{"compound": "Cu3Al", "space_group": "Pmmn", "system": "Cu-Al divacancy, with the a axis shorter than b", "method": "RPBE", "remark": "the same calculation in r2SCAN missed its lab check on diffusion in compounds; its lowest form is 2 × Cu vacancy plus Cu on Al's site; a lower path may exist", "migration barrier counted from the lowest metastable state on its path (along b) [eV]": 0.73, "saddle-point energy relative to the unreconstructed defect (along b) [eV]": 0.73, "migration barrier (along c) [eV]": 0.87, "activation energy of diffusion, formation plus migration (along c, stoichiometric crystal at 300 °C) [eV]": 2.90, "migration barrier counted from the lowest metastable state on its path (along c) [eV]": 0.74, "saddle-point energy relative to the unreconstructed defect (along c) [eV]": 0.78}
{"compound": "Zr adatom on the mixed Si–Zr termination of C49-phase ZrSi2(001)", "system": "surface reconstruction not considered", "method": "DFT-r2SCAN", "remark": "this method missed its lab check on pure metals' adatoms; its lowest form is Zr on Si's site plus Si adatom; a lower path may exist; uses lower magnetic states in which it wasn't relaxed; this ideal face wouldn't be stable in equilibrium", "migration barrier counted from the lowest metastable state on its path (across [100]) [eV]": 3.14, "saddle-point energy relative to the unreconstructed defect (across [100]) [eV]": 3.20}
{"compound": "Ni2Al3", "space_group": "P-3m1", "system": "Ni on Al's site paired with one Al vacancy", "method": "RPBE", "remark": "the same calculation in r2SCAN missed its lab check on diffusion in compounds; its lowest form is Ni vacancy plus 2 × Ni on Al's site; a lower path may exist", "migration barrier counted from the lowest metastable state on its path (along c) [eV]": 1.05, "saddle-point energy relative to the unreconstructed defect (along c) [eV]": 1.11}
{"compound": "TiSi", "space_group": "Pnma", "system": "Ti-Si divacancy", "method": "RPBE", "remark": "the same calculation in r2SCAN missed its lab check on diffusion in compounds", "migration barrier counted from the lowest metastable state on its path (along c) [eV]": 1.47}
{"compound": "hexagonal Al5W", "space_group": "P6322, no. 182", "system": "substitutional Al on the W sublattice paired with a single W vacancy", "method": "RPBE", "remark": "the same calculation in r2SCAN missed its lab check on diffusion in compounds; its lowest form is Al vacancy plus 2 × Al on W's site", "migration barrier counted from the lowest metastable state on its path (along c) [eV]": 4.10}
{"compound": "Os2Al3", "space_group": "I4/mmm", "system": "interstitial Os", "method": "RPBE", "remark": "the same calculation in r2SCAN missed its lab check on diffusion in compounds; its lowest form is Os on Al's site plus Al interstitial; a lower path may exist; uses lower magnetic states in which it wasn't relaxed", "migration barrier counted from the lowest metastable state on its path (along c) [eV]": 0.63, "saddle-point energy relative to the unreconstructed defect (along c) [eV]": 0.70}
{"compound": "orthorhombic NiSi", "space_group": "Pnma, no. 62", "system": "substitutional Ni on the Si sublattice paired with a single Si vacancy", "method": "DFT-r2SCAN", "remark": "this method missed its lab check on diffusion in compounds; its lowest form is Ni vacancy plus 2 × Ni on Si's site; a lower path may exist; uses lower magnetic states in which it wasn't relaxed", "migration barrier counted from the lowest metastable state on its path (along c) [eV]": 1.43, "saddle-point energy relative to the unreconstructed defect (along c) [eV]": 1.50}
{"compound": "orthorhombic Ni5Al3", "space_group": "Cmmm, no. 65", "system": "Al self-interstitial, axes labelled so that a is shorter than b", "method": "RPBE", "remark": "the same calculation in r2SCAN missed its lab check on diffusion in compounds; its lowest form is Al on Ni's site plus Ni interstitial; a lower path may exist", "migration barrier counted from the lowest metastable state on its path (along b) [eV]": 0.42, "saddle-point energy relative to the unreconstructed defect (along b) [eV]": 0.89, "migration barrier (along c) [eV]": 1.34, "activation energy of diffusion, formation plus migration (along c, stoichiometric crystal at 300 °C) [eV]": 4.94, "migration barrier counted from the lowest metastable state on its path (along c) [eV]": 0.42, "saddle-point energy relative to the unreconstructed defect (along c) [eV]": 0.89}
{"compound": "trigonal Cu2Al3", "space_group": "P-3m1, no. 164", "system": "substitutional Cu on the Al sublattice paired with a single Al vacancy", "method": "DFT-PBEsol", "remark": "the same calculation in r2SCAN missed its lab check on diffusion in compounds; its lowest form is Cu vacancy plus 2 × Cu on Al's site; a lower path may exist", "migration barrier counted from the lowest metastable state on its path (along c) [eV]": 0.73}
{"compound": "adsorbed Nb atom on the Si termination of C40 NbSi2(10-11)", "system": "surface reconstruction not considered", "method": "RPBE", "remark": "the same calculation in r2SCAN missed its lab check on pure metals' adatoms; its lowest form is Nb on Si's site plus Si adatom; a lower path may exist; may depend on the cell's size; may not be converged with the cell's size; uses lower magnetic states in which it wasn't relaxed; another, rearranged cut of this plane is lower; this ideal face wouldn't be stable in equilibrium", "migration barrier counted from the lowest metastable state on its path (across [010]) [eV]": 1.82, "saddle-point energy relative to the unreconstructed defect (across [010]) [eV]": 1.54}